W(110) (bare) against a-Si₃N₄ terminated by NH₂ at 4.3 per nm² and NH at 4.3 per nm², initial uptake of bis(tert-butylimido)bis(dimethylamido)molybdenum with no inhibitor, precursor at 10 Pa by transition-state theory on rev-vdW-DF2//r2SCAN+rVV10 (no better than guessing on published processes) (remark: this method missed its lab check on sticking probabilities; first steps on ideal surfaces, not a film's selectivity; one patch of a glass that a learned potential made; the slab has a lower form; this approach missed its lab check on selectivity; uptake on W(110) may be too high) => log10 of the uptake rate on W(110) over that on Si3N4 (150 °C) 6.9, log10 of the uptake rate on W(110) over that on Si3N4 (250 °C) 7.3, log10 of the uptake rate on W(110) over that on Si3N4 (350 °C) 7.6